Calculated properties

When NiAg2Cu5 (R3m) is calculated with N12 (remark: doubtful: it includes the strain energy of another functional's geometry), the heat of formation is 0.11 eV/atom.
When neutral interstitial Cd in ordered Cd0.75Zn0.25S0.125Se0.875 (P3m1, No. 156) (48-atom cell) is calculated with HSE06, the theoretical largest gap near E_F is 0.887 eV and the theoretical HOMO-LUMO energy gap ΔE_HL is 0.455 eV.
When MnIrPt2 (P4/mmm, No. 123) is calculated with HISS, the density of states within about 0.4 eV of the Fermi energy is 0.491 states/eV per atom and the maximum atom-resolved spin moment is 4.410 Bohr magnetons.
We ran PET-OMat-S (machine-learned potential) on Y4RhNi (C2/c) and found that its cell volume per atom is 24.9 Å^3/atom.